Simulation summary

According to HSE06 on r²SCAN geometries, MgZnO2 (Pmc21) with Sn on 12.5% of the Mg sites (2.6×10²¹ cm⁻³) (ordered alloy, periodic array of neutral dopants, at the undoped r2SCAN lattice, no spin-orbit coupling) (remark: not checked against measurements; the host is distorted throughout the cell) has a computed mean energy of the Sn s level in the gap (above the valence band edge) of 1.94 eV, a computed bottom of the Sn s level in the gap (above the valence band edge) of 1.80 eV, a computed top of the Sn s level in the gap (above the valence band edge) of 2.03 eV, a filling of the Sn s level in the gap of 100 % and a share on Sn of the Sn s level in the gap of 35 %.